According to HSE, Fe on Si's site in 4H-SiC (space group P63mc) (in its lowest form at each charge) (remark: not checked against measurements) has a P_min (q = -1, EF at VBM), lowest principal value of the elastic dipole tensor Pij (P > 0 for expansion) of 5.5 eV, a second-largest principal value of the elastic dipole tensor Pij at q = -1 with the Fermi level at the valence band edge (positive sign for expansion) of 5.5 eV and a maximum eigenvalue of the elastic dipole tensor Pij for q = -1 and EF = E_VBM (positive = expansive) of 9.5 eV.
According to RPBE//rev-vdW-DF2, H loss from NH2* to give NH* and H* on the Si-terminated (10-11) facet of hexagonal-phase MoSi2 has an activation barrier relative to the adsorbed reactant of 1.44 eV.
According to transition-state theory on rev-vdW-DF2//r²SCAN+rVV10, the reaction Ru(EtCp)2 → C14H17Ru* + H* (by C-H scission; Ru(EtCp)2 = bis(ethylcyclopentadienyl)ruthenium) at a full inhibitor layer of butanethiol (bound by BuSH → C4H9S* + ½ H2; 5.9 per nm²), less one molecule per cell, on bare (110) face of molybdenum (1.54 nm² cell, gas at 10 Pa) (remark: not checked against measurements; an unconfirmed saddle; assumes that the H is carried off; the inhibitors move aside, over an unknown barrier; with estimated vibrations) has a log10 of the net turnover frequency in s⁻¹ at 150 °C, neglecting competing reactions of -13.3, a log10 of the net turnover frequency in s⁻¹ at 250 °C, neglecting competing reactions of -11.0 and a log10 of the net turnover frequency in s⁻¹ at 350 °C, neglecting competing reactions of -9.5.
According to HSE06 ΔSCF on r²SCAN geometries, an indium interstitial in InP (charge +1, atom: In with 4 P at 2.69 to 2.70 Å and 6 In at 3.09 to 3.10 Å, part of the defect) (remark: such values missed their lab check, which had only other elements; one k-point can split like atoms by about 0.3 eV) has a ΔBE(In 3d) vs. defect-free bulk of -0.05 eV.
According to transition-state theory with Eckart tunneling on PBE0-D3(BJ)//ωB97X-D3(BJ), the gas-phase protolysis TiF4 + H2O2 → Ti(OOH)F3 + HF (remark: the same calculation in ωB97M-V missed its lab check on rates) has a log10(k∞/cm³ molecule⁻¹ s⁻¹) at 100 °C of -18.1, a log10(k∞/cm³ molecule⁻¹ s⁻¹) at 200 °C of -17.3, a log10(k∞/cm³ molecule⁻¹ s⁻¹) at 300 °C of -16.7 and a log10(k∞/cm³ molecule⁻¹ s⁻¹) at 400 °C of -16.2.
At the RPBE on r²SCAN+rVV10 geometries level, one Fe atom on free-standing monolayer 1H-WSe2 with one Se vacancy in the upper face (remark: not checked against measurements; assumes that the spin changes freely) shows an out-of-plane diffusion barrier across the sheet from the top side, from the landing site of 2.81 eV and a penetration barrier from below, relative to the landing site of 0.60 eV.
At the PBEsol on HSE06 geometries level, aluminum on the silicon site adjacent to an interstitial oxygen atom in beta-N4Si3 (space group P63/m) (charge 0, spin 1/2, about C1 symmetry, nucleus: O with 1 N at 1.44 Å and 1 Al at 1.99 Å, part of the defect and with the most spin) shows a Fermi contact hyperfine coupling a_iso of ¹⁷O of -20.5 MHz, an axial component of the ¹⁷O hyperfine tensor, (A∥ − A_iso)/2 of -62.3 MHz, a ¹⁷O nuclear quadrupole coupling e²Qq/h of 12.5 MHz and a Voronoi atomic spin population ρ of 0.372 electrons.
At the r²SCAN ΔSCF on r²SCAN+rVV10 geometries level, a surface Zr atom (bonded to 6 O, and to N of the adsorbate; 1.5 Å below the adsorbate-free surface's top heavy atom) beside intact adsorbed SiMe3(NMe2) on hydroxylated m-ZrO2(-111) at a bridging OH coverage of 4.5 nm⁻² (coverage 0.75 per nm²) (remark: its lab check passed, but had no case like this; a bond of the surface opens; less sure for a transition metal in a compound) shows a ΔEB(Zr 3d5/2) relative to the substrate line of -0.09 eV, a ΔBE_initial(Zr 3d5/2) vs. substrate peak of -0.12 eV and a final-state relaxation term in BE(Zr 3d5/2) − BE(substrate Zr 3d5/2) of 0.03 eV.
According to DFT-LDA, wurtzite Al0.75Sc0.25N doped with O (6.25% of anion sites), charge-compensated by cation vacancies (2.08% of cation sites) (stress-free, one quasi-random Al35Sc12N45O3 cell, single domain) (remark: the same calculation in r2SCAN+rVV10 missed its lab check) has a piezoelectric charge constant d33 of 16.1 pm/V, a piezoelectric charge constant d31 of -5.9 pm/V, a piezoelectric charge constant d15 of -3.0 pm/V and a film piezoelectric modulus d33,f under substrate clamping, along c of 9.63 pm/V.
At the optB88-vdW//rev-vdW-DF2 level, CCN(a) → CN(a) + C(a) on TiAl(110) (γ phase, Al-terminated) (remark: the same calculation in rev-vdW-DF2 missed its lab check) shows an activation barrier relative to the adsorbed reactant of 1.03 eV.
At the rev-vdW-DF2 level, Ta_2 on clean α-Al2O3(0001) (unreacted with the surface) (remark: the same calculation in r2SCAN+rVV10 missed its lab check) shows an energy of the heaped or upright form less the flat-lying form of 0.77 eV.
According to r²SCAN, an O atom (bonded to 2 In and 2 Zn; 3.91 Å from the defect) at an O vacancy holding two H (charge 0; as two H on metals; the missing O was bonded to 1 In, 1 Ga and 2 Zn; nearest metals In at 1.9 Å, Zn at 2.4 Å, Zn at 2.4 Å, Ga at 2.7 Å and Zn at 3.4 Å) in non-crystalline In–Ga–Zn oxide with [In]:[Ga]:[Zn] = 1:1:2 (remark: such values missed their lab check; a learned potential made the glass; includes a lasting rearrangement of the glass) has a NQCC C_Q for ¹⁷O of -2.95 MHz and an EFG tensor asymmetry of 0.82.